{"formula": "H2 adsorbed on hydroxylated α-quartz SiO2(0001) with 9.7 geminal OH groups per nm²", "case": "adsorbed as the whole molecule, 0.70 per square nanometre", "xc": "rev-vdW-DF2//r2SCAN+rVV10", "remark": "the same calculation in r2SCAN+rVV10 missed its lab check", "Ead (negative values indicate attraction to the surface) [eV]": -0.06}